Simulation summary

* O interstitial near the amorphous ZrO2/amorphous Al2O3 interface, within the a-Al2O3 film, 1.5 Å away from interface no. 1, (1 Al, 3 Zr)-coordinated at net charge +2, (3 Al, 1 Zr)-coordinated at net charge -2: TASK (remark: one site in one model; a metastable level in HSE06; not converged with the cell's size; the same calculation in HSE06 missed its lab check) transition level above valence band of amorphous ZrO2 (0/-1) 1.10 eV